| crystal | system | method | remark | Bader charge of Cu (ground state) [e] | Bader charge of Cu (with the core hole, counting its charge) [e] | range of the initial-state Cu 2p3/2 shifts over the like atoms (highest less lowest) [eV] |
|---|---|---|---|---|---|---|
| clean Cu(111) surface | surface Cu atom (bonded to 9 Cu, and to I of the adsorbate; level with the adsorbate-free surface's top heavy atom; one of 10 alike) beside reacted SnI4 (split into I2Sn (on Cu) and 2 × I (on Cu)), at a coverage of 1.14/nm² | r2SCAN on r2SCAN+rVV10 geometries | other products may be lower | 0.06 | 0.57 | 0.07 |